First-principles data

Formula & Symmetry & Theory & Result \\
\hline
Ca$_{2}$Ge$_{3}$O$_{8}$ & R$\bar{3}$c, rhombohedral & r²SCAN & calculated VBM–CBM gap 2.11 eV \\
Bi$_{5}$Gd$_{3}$O$_{12}$ & I$\bar{4}$3m, cubic & r²SCAN & atomic volume 17.0 Å3/atom \\
AuMnS$_{2}$(21$\bar{3}$0) surface & P$\bar{6}$m2, hexagonal & r²SCAN & surface energy γ 0.36 J/m^2 \\
Au$_{3}$Ga$_{3}$Hf$_{2}$K & P$\bar{6}$m2, hexagonal & r²SCAN & atomic volume 21.2 Å3/atom \\
Rb$_{2}$SnTe$_{5}$ & I4/mcm, tetragonal & r2SCAN+rVV10 & shear modulus 12 GPa; modulus of elasticity 30 GPa \\
CaGe$_{38}$Se$_{32}$TcTe$_{8}$ & P1, triclinic & r²SCAN & atomic volume 25.5 Å3/atom \\
IrTi$_{2}$Tl & I4/mmm, tetragonal & r²SCAN & crystallographic density D$_{x}$ 11.37 g cm⁻³; decomposition energy ΔE$_{d}$ (compound minus competing phases) 126 meV/atom; E$_{coh}$ per atom 5.10 eV atom⁻¹; electronic density of states at the Fermi level N(E$_{F}$) 0.64 per eV per atom \\
KIr$_{4}$Zn$_{2}$As$_{2}$ & P4/mmm, No. 123 & r²SCAN & shear modulus 42 GPa; modulus of elasticity 107 GPa \\